{"formula": "gas-phase protolysis Al(CH3CH(CH3)O)(CH3)2 + HCOOH → Al(CH3CH(CH3)O)(HCOO)(CH3) + CH4", "xc": "transition-state theory with Eckart tunneling on ωB97M-V//ωB97X-D3(BJ)", "remark": "this method missed its lab check on rates; overstated, as the saddle lies below the reactants", "log₁₀ reaction probability per collision (100 °C, high-pressure limit)": 0.0, "log₁₀ reaction probability per collision (200 °C, high-pressure limit)": -0.4, "log₁₀ reaction probability per collision (300 °C, high-pressure limit)": -1.3, "log₁₀ reaction probability per collision (400 °C, high-pressure limit)": -2.1}